CH3F adsorbed on Si-terminated TaSi2(10-12) was studied in r²SCAN+rVV10//rev-vdW-DF2 (remark: the same calculation in rev-vdW-DF2 missed its lab check), where its ΔE_ads (negative for stable adsorption) equals -0.23 eV and its ΔE_f (vs. CH4(g), HF(g), H2(g)) equals 0.97 eV.